[DFT (r2SCAN)] alpha-cristobalite SiO2 (P41212): unit-cell edge length a = 4.991 Å, unit-cell parameter c = 6.933 Å, crystallographic density Dx = 2.311 g/cm3, mean NN distance = 1.612 Å, shortest interatomic distance = 1.612 Å [expt.: a = 4.973, c = 6.927 Å (low cristobalite, from used silica brick, X-ray diffraction), density = 2.3 g/cm³ (cristobalite, tetragonal)]
[DFT (PBEsol)] delta′-Ti₂N, neutral Ti vacancy (V_Ti), 30-atom simulation cell: density of states N(E) averaged over approximately EF ± 0.4 eV = 0.579 states/eV per atom
[DFT (LDA)] rutile HfO₂, neutral Hf vacancy (V_Hf), 24-atom simulation cell: avg. 1NN radial relaxation around the defect (+ outward, − inward) = 0.148 Å, largest host-atom relaxation distance = 0.164 Å
[PBE+D3(BJ)] BiSbSe₃ (C2/m, #12), 2D form, 2-layer slab: cleavage energy Ecl = 0.41 J/m^2
[PBE+D3(BJ)] In₂SeS (R3m, #160), 2D form, 3-layer slab: mean NN distance = 2.593 Å, separation of the outermost nuclei along the surface normal = 21.61 Å, average spacing between adjacent layers = 8.169 Å
[DFT (r2SCAN)] SrZn₅ (P6/mmm, #191): ΔHf = -0.23 eV per atom
[PET-OMat-S (machine-learned potential)] CoNi₃H₄ (Pm-3m, #221): G_Hill = 58.46 GPa, Young's modulus E in the Hill approximation = 160.6 GPa, Γ-point frequency of the computational cell's topmost phonon branch = 641.9 cm⁻¹, NiH–CoH mixing energy (Fm-3m endmembers as reference) = 24.75 meV per atom, Poisson's ratio νH in the Hill approximation = 0.373, longitudinal acoustic velocity (polycrystalline average) = 6.098 km s⁻¹
[MEAM (force field)] rock-salt TiC (Fm-3m), (110) surface, 10.7 Å film: specific surface energy = 3.84 J/m^2 [expt.: TiC (Fm-3m): mean surface energy = 1.19 J/m² (face)]
[r2SCAN+rVV10] perovskite KMgF₃, neutral K vacancy (V_K), relative to the pure elements, supercell of 40 atoms: formation energy E_f = 7.53 eV
[DFT (LDA)] Ga₂AlP₃ (P3m1, #156), (11-20) surface plane, 3.9 Å thin film (remark: doubtful: it includes the strain energy of another functional's geometry): specific surface energy = 0.82 J/m^2
[DFT (LDA)] In₂SiS (R3m, #160): density of states N(E) averaged over approximately EF ± 0.2 eV = 0.190 states/eV per atom, mean carrier speed at the Fermi energy = 3.715 10⁵ m/s
[DFT (LDA)] GeBi₂Sb₂Te₇ (P3m1, #156), Br atom occupying a Te lattice site (Br_Te) (site 5 of 7), substitution level 1/21 (remark: doubtful: it includes the strain energy of another functional's geometry): substitution energy E_sub = -0.38 eV
[MACE-MPA-0 (machine-learned potential)] AlInB₂O₆ (R-3, #148): G_Hill = 98.88 GPa, Young's modulus E in the Hill approximation = 251.2 GPa, Γ-point frequency of the computational cell's topmost phonon branch = 1196 cm⁻¹, InBO₃–AlBO₃ mixing energy (R-3c endmembers as reference) = -7.723 meV per atom, Poisson's ratio νH in the Hill approximation = 0.270, longitudinal acoustic velocity (polycrystalline average) = 8.287 km s⁻¹
[DFT (PBE)] PbTe, 2D form: calculated Eg = 1.22 eV
[DFT (LDA)] Ba₂Li₂CS (P-6m2, #187), neutral C vacancy (V_C), relative to the pure elements, supercell of 24 atoms (remark: doubtful: it includes the strain energy of another functional's geometry): formation energy E_f = -0.65 eV
[DFT (PBEsol)] TiCoSi (P-62m, #189), (10-10) surface plane, 20.6 Å thin film: mean NN distance = 2.386 Å, film thickness (nucleus to nucleus) = 19.55 Å, shortest interatomic distance = 2.270 Å
[PBE+D3(BJ)] ScAgP₂S₆ (P-31c, #163), 2D form, 2-layer slab: calculated Eg = 1.93 eV
[DFT (LDA)] rhombohedral BiAlO₃ (R3c, #161), Sn atom occupying a Bi lattice site (Sn_Bi), substitution level 1/8: net spin magnetic moment per cell = 1 Bohr magnetons, largest local magnetic moment (spin contribution) = 0.530 Bohr magnetons
[DFT (LDA)] ZrSnS₂Se₂ (P2/m, #10), Bi atom occupying a Se lattice site (Bi_Se), substitution level 1/8: density of states N(E) averaged over approximately EF ± 0.4 eV = 0.235 states/eV per atom
[optB88-vdW] Bi₄O₄Cl₃Br (Amm2, #38), 2D form, 1-layer: cleavage energy Ecl = 0.46 J/m^2
[DFT (PBE)] HgZnO₂ (P3m1, #156), neutral O vacancy (V_O) (4-fold site), relative to the pure elements, supercell of 36 atoms: formation energy E_f = 2.16 eV
[DFT (r2SCAN)] TiTaC2 (P4/mmm), (110) surface, 8.8 Å film: specific surface energy = 1.64 J/m^2
[DFT (PBEsol)] Pa (Fm-3m): density of states N(E) averaged over approximately EF ± 0.4 eV = 1.908 states/eV per atom
[DFT (LDA)] KNaTeO3 (P3) (remark: doubtful: it includes the strain energy of another functional's geometry): ΔHf = -1.71 eV per atom